First-principles data

charge-compensated Al-doped HfO<sub>2</sub>, space group Pbcn (No. 60), 12.5% cation-site doping, 3.12% of O sites vacant, lattice-matched to the polar phase's (001) plane under 0% biaxial strain, own minimum-energy orientation, cation disorder from a single Hf<sub>28</sub>Al<sub>4</sub>O<sub>62</sub> SQS; DFT (r2SCAN) (remark: not checked against measurements; a more distorted form of the stress-free polar phase is lower); energy relative to the polar Pca21 film 7.2 meV per formula unit